{"formula": "amorphous oxide of In and Ga in the atomic ratio 1:2", "case": "O atom (neighbours Ga at 1.81 Å (which has 4 O), Ga at 1.87 Å (4 O), In at 2.20 Å (6 O)), defect-free, quenched sample 6", "xc": "r²SCAN", "remark": "not checked against measurements; a learned potential made the glass", "initial-state oxygen 1s core-electron binding energy minus its mean value in the film without defects [eV]": 0.09}
{"formula": "amorphous oxide of Ga and Zn in the atomic ratio 1:1", "case": "O atom (bonded to 2 Ga and 1 Zn; 2.89 Å from the defect) at interstitial H (charge -1; as a hydroxyl; nearest metals Zn at 2.5 Å, Zn at 2.6 Å, Zn at 3.0 Å, Ga at 3.0 Å and Zn at 3.2 Å)", "xc": "r²SCAN", "remark": "not checked against measurements; a learned potential made the glass; metals trap two of the electrons; without the cell's charged background, about 0.2 eV higher per unit of positive charge; with the core hole its sign may differ", "initial-state oxygen 1s core-electron binding energy minus its mean value in the film without defects [eV]": 0.09, "initial-state O 1s core-level shift (CLS) from the same atom's binding energy in the pristine structure [eV]": -0.10}
{"formula": "amorphous InGaZnO4", "case": "O atom (bonded to 2 Ga and 1 Zn; to 1 In, 1 Ga and 1 Zn without the defect; 2.12 Å from the defect) at an O vacancy holding one H (charge -1; as H on metal; the missing O was bonded to 1 In, 2 Ga and 1 Zn; nearest metals Zn at 1.9 Å, Ga at 1.9 Å, In at 2.5 Å, Ga at 2.9 Å and Ga at 3.1 Å)", "xc": "r²SCAN", "remark": "not checked against measurements; a learned potential made the glass; it may ionize in a larger cell; metals trap two of the electrons, and in HSE06 such forms are almost never as stable as charge +1; includes a lasting rearrangement of the glass; without the cell's charged background, about 0.2 eV higher per unit of positive charge; with the core hole its sign may differ", "initial-state oxygen 1s core-electron binding energy minus its mean value in the film without defects [eV]": -0.20, "initial-state O 1s core-level shift (CLS) from the same atom's binding energy in the pristine structure [eV]": 0.07}
{"formula": "amorphous In-Zn oxide (In:Zn = 1:2)", "case": "O atom (bonded to 2 In and 1 Zn; 3.92 Å from the defect) at an O vacancy (charge +2; the missing O was bonded to 3 In and 1 Zn; nearest metals In at 2.2 Å, Zn at 2.2 Å, In at 2.5 Å, In at 2.5 Å and Zn at 3.2 Å)", "xc": "r²SCAN", "remark": "not checked against measurements; a learned potential made the glass; includes a lasting rearrangement of the glass; without the cell's charged background, about 0.2 eV higher per unit of positive charge; with the core hole its sign may differ", "initial-state oxygen 1s core-electron binding energy minus its mean value in the film without defects [eV]": -0.89, "initial-state O 1s core-level shift (CLS) from the same atom's binding energy in the pristine structure [eV]": 0.17}
{"formula": "amorphous Ga-Zn oxide (Ga:Zn = 2:1)", "case": "O atom (bonded to 2 Ga and 1 Zn; 3.74 Å from the defect) at interstitial H (charge +1; as a hydroxyl; nearest metals Ga at 2.4 Å, Ga at 2.4 Å, Ga at 2.6 Å, Ga at 2.9 Å and Ga at 2.9 Å)", "xc": "r²SCAN", "remark": "not checked against measurements; a learned potential made the glass; includes a lasting rearrangement of the glass; without the cell's charged background, about 0.2 eV higher per unit of positive charge; with the core hole its sign may differ", "initial-state oxygen 1s core-electron binding energy minus its mean value in the film without defects [eV]": -0.69, "initial-state O 1s core-level shift (CLS) from the same atom's binding energy in the pristine structure [eV]": -0.09}